DFT (r2SCAN) run on reduced-density amorphous InGaZnO4 (ρ = 4.75 g cm⁻³), Ga atom (bonded to 4 O; 3.65 Å from the defect) at an O vacancy (charge 0; the missing O was bonded to 1 Ga and 2 Zn; nearest metals Ga at 1.5 Å, Zn at 1.7 Å, Zn at 2.8 Å, In at 3.1 Å and Ga at 3.6 Å) (remark: such values missed their lab check; a learned potential made the glass) finished: ⁷¹Ga C_Q = 20.1 MHz, quadrupole asymmetry parameter η = 0.72
LAK on r2SCAN geometries run on amorphous Ga2O3, Ga atom (neighbours O at 1.88, 1.91, 1.94, 1.95 and 1.96 Å; nearest metal Ga at 2.83 Å; 2.47 Å from the defect) at interstitial H (charge +1; as a hydroxyl; nearest metals Ga at 2.4 Å, Ga at 2.5 Å, Ga at 3.0 Å, Ga at 3.3 Å and Ga at 3.4 Å) (remark: such values missed their lab check; a learned potential made the glass) finished: ⁷¹Ga C_Q = 16.8 MHz, quadrupole asymmetry parameter η = 0.49
DFT (r2SCAN) run on amorphous oxide with a metal composition of In:Ga:Zn = 1:2:1, Ga atom (bonded to 5 O and 1 H; to 5 O without the defect; 1.86 Å from the defect) at interstitial H (charge -1; as H on metal; nearest metals Zn at 1.7 Å, Ga at 1.9 Å, Ga at 2.5 Å, Ga at 2.8 Å and Zn at 3.1 Å) (remark: such values missed their lab check; a learned potential made the glass; usually not the lowest form at this charge; includes a lasting rearrangement of the glass) finished: ⁷¹Ga C_Q = -17.0 MHz, quadrupole asymmetry parameter η = 0.52
HSE06 on r2SCAN geometries run on amorphous oxide with a metal composition of In:Ga:Zn = 3:1:2, Ga atom (bonded to 5 O; 2.62 Å from the defect) at interstitial H (charge -1; as a hydroxyl; nearest metals Zn at 2.5 Å, Ga at 2.6 Å, Zn at 2.6 Å, Zn at 2.6 Å and In at 2.7 Å) (remark: such values missed their lab check; a learned potential made the glass; it may ionize in a larger cell; metals trap two of the electrons, and in HSE06 such forms are almost never as stable as charge +1; includes a lasting rearrangement of the glass) finished: ⁷¹Ga C_Q = 11.5 MHz
LAK on r2SCAN geometries run on a-In-Ga-O (cation ratio In:Ga = 1:1), Ga atom (bonded to 5 O at 1.84 to 2.10 Å), quenched, defect-free, sample ID 2 (remark: such values missed their lab check; a learned potential made the glass; the sign means little, as η is near 1) finished: ⁷¹Ga C_Q = -16.2 MHz
DFT (r2SCAN) run on amorphous oxide with a metal composition of In:Ga:Zn = 1:1:2, Ga atom (bonded to 5 O; 3.63 Å from the defect) at interstitial H (charge -1; as a hydroxyl; nearest metals Zn at 2.5 Å, In at 2.6 Å, Zn at 2.6 Å, Zn at 2.9 Å and Zn at 3.0 Å) (remark: such values missed their lab check; a learned potential made the glass; it may ionize in a larger cell; metals trap two of the electrons, and in HSE06 such forms are almost never as stable as charge +1; includes a lasting rearrangement of the glass) finished: ⁷¹Ga C_Q = 17.1 MHz, quadrupole asymmetry parameter η = 0.81
LAK on r2SCAN geometries run on a-In-Ga-O (cation ratio In:Ga = 1:2), Ga atom (bonded to 4 O and 1 H; to 5 O without the defect; 1.85 Å from the defect) at an O vacancy holding two H (charge +2; as one H on metal and a hydroxyl; the missing O was bonded to 4 Ga; nearest metals Ga at 1.8 Å, Ga at 2.0 Å, Ga at 2.2 Å, Ga at 2.2 Å and Ga at 3.3 Å) (remark: such values missed their lab check; a learned potential made the glass) finished: ⁷¹Ga C_Q = -16.6 MHz
DFT (r2SCAN) run on amorphous oxide with a metal composition of In:Ga:Zn = 1:3:6, Ga atom (neighbours O at 1.79, 1.89 and 1.90 Å; H at 1.62 Å; nearest metal Zn at 3.10 Å; 1.62 Å from the defect) at an O vacancy holding two H (charge 0; as two H on metals; the missing O was bonded to 1 Ga and 3 Zn; nearest metals Ga at 1.9 Å, Zn at 2.0 Å, Zn at 2.0 Å, Zn at 2.3 Å and Ga at 3.4 Å) (remark: such values missed their lab check; a learned potential made the glass; the sign means little, as η is near 1) finished: ⁷¹Ga C_Q = -14.4 MHz, quadrupole asymmetry parameter η = 0.96
HSE06 on r2SCAN geometries run on amorphous In-Ga-Zn oxide (In:Ga:Zn = 1:3:2), Ga atom (with a share of the trapped electrons; neighbours O at 1.83, 1.88 and 1.89 Å; nearest metal In at 2.57 Å; 2.67 Å from the defect) at an O vacancy holding one H (charge -1; as H on metal; the missing O was bonded to 2 Ga and 1 Zn; nearest metals Zn at 1.9 Å, Ga at 2.0 Å, Ga at 2.7 Å, Ga at 3.2 Å and In at 3.4 Å) (remark: such values missed their lab check; a learned potential made the glass; metals trap two of the electrons, and in HSE06 such forms are almost never as stable as charge +1) finished: ⁷¹Ga C_Q = -15.9 MHz, quadrupole asymmetry parameter η = 0.52
LAK on r2SCAN geometries run on amorphous oxide with a metal composition of In:Ga:Zn = 2:1:1, Ga atom (with a share of the trapped electrons; neighbours O at 1.86, 1.93 and 1.97 Å; nearest metal In at 2.76 Å; 3.13 Å from the defect) at interstitial H (charge -1; as a hydroxyl; nearest metals Zn at 2.5 Å, Ga at 2.8 Å, In at 2.8 Å, In at 3.0 Å and In at 3.0 Å) (remark: such values missed their lab check; a learned potential made the glass; it may ionize in a larger cell; metals trap two of the electrons, and in HSE06 such forms are almost never as stable as charge +1) finished: ⁷¹Ga C_Q = -20.3 MHz, quadrupole asymmetry parameter η = 0.60
r2SCAN with semicore states run on amorphous oxide with a metal composition of In:Ga:Zn = 4:2:3, Ga atom (bonded to 5 O at 1.88 to 2.04 Å), quenched, defect-free, sample ID 4 (remark: such values missed their lab check; a learned potential made the glass) finished: ⁷¹Ga C_Q = 11.0 MHz
DFT (r2SCAN) run on amorphous oxide with a metal composition of In:Ga:Zn = 3:1:1, Ga atom (neighbours O at 1.82, 1.83, 1.86 and 1.94 Å; nearest metal In at 2.91 Å; 2.67 Å from the defect) at interstitial H (charge +1; as a hydroxyl; nearest metals Zn at 2.4 Å, In at 2.6 Å, Ga at 2.7 Å, In at 3.1 Å and In at 3.1 Å) (remark: such values missed their lab check; a learned potential made the glass) finished: ⁷¹Ga C_Q = -21.0 MHz, quadrupole asymmetry parameter η = 0.81
HSE06 on r2SCAN geometries run on amorphous oxide with a metal composition of In:Ga:Zn = 3:2:1, Ga atom (bonded to 4 O; 3.22 Å from the defect) at interstitial H (charge -1; as H on metal; nearest metals In at 1.7 Å, Zn at 2.8 Å, In at 3.1 Å, Ga at 3.2 Å and Ga at 3.2 Å) (remark: such values missed their lab check; a learned potential made the glass; usually not the lowest form at this charge) finished: ⁷¹Ga C_Q = -19.9 MHz
HSE06 on r2SCAN geometries run on amorphous oxide with a metal composition of In:Ga:Zn = 1:4:1, Ga atom (bonded to 4 O; 2.82 Å from the defect) at interstitial H (charge +1; as a hydroxyl; nearest metals In at 2.4 Å, Ga at 2.5 Å, Ga at 2.6 Å, Ga at 2.8 Å and Ga at 3.0 Å) (remark: such values missed their lab check; a learned potential made the glass) finished: ⁷¹Ga C_Q = -18.1 MHz
HSE06 on r2SCAN geometries run on a-In-Ga-O (cation ratio In:Ga = 1:5), Ga atom (bonded to 4 O; 3.35 Å from the defect) at interstitial H (charge -1; as H on metal; nearest metals Ga at 1.5 Å, Ga at 2.8 Å, Ga at 3.1 Å, Ga at 3.3 Å and In at 3.4 Å) (remark: such values missed their lab check; a learned potential made the glass; usually not the lowest form at this charge) finished: ⁷¹Ga C_Q = -19.1 MHz